decomposition of surface-bound MoOCl4 to surface-bound MoCl4 and O on Mo(110) with 5.3 coadsorbed NH per nm², 1.12 nm² cell / rev-vdW-DF2 (remark: the layer rearranges into a higher form than its reference, and a lower one may exist) / transition-state Mo–O bond length for the bond being broken 2.79 Å / abs(ν_imag) at the TS, rigid slab 22 cm-1 / net Bader charge of the adsorbate at the transition state -2.39 e / ΔZPE‡ (forward) 0.00 eV